First-principles data

According to r²SCAN, TaNb2W4Ru (space group R-3m) has a cell volume per atom of 16 Å³ per atom. According to MACE-MPA-0 (machine-learned potential), VIrSi (space group P-62m) has a softest optical mode frequency at q = 0 (negative if unstable) of 93.73 cm⁻¹. According to SevenNet-l3i5 (machine-learned potential), Y4PtTe3 (space group Cmmm) (remark: without LO-TO splitting) has a highest phonon wavenumber at q = 0 (without LO–TO splitting) of 165 cm⁻¹. At the r²SCAN level, CsAlCl2Br2 (space group R3m) shows a directional harmonic mean hole mass ⟨1/m_h*⟩⁻¹ of 1.081 m_e. According to RPA@PBEsol, MoAu3 (space group I4/mmm) (remark: doubtful: it includes the strain energy of another functional's geometry) has a formation energy of 0.3 eV per atom. At the vdW-DF2 level, B2 PuTe shows a formation energy of -1.1 eV per atom. At the HSE03 level, rocksalt InTe ([110] axis strained uniaxially by -2%) shows a mean density of states in a window of roughly ±0.2 eV centred on E_F of 0.449 states/eV per atom and an average Fermi velocity of 10.11 10⁵ m/s. At the PBEsol level, Rb2I3BrF2 (space group I4mm) shows a cell volume per atom of 33 Å³ per atom.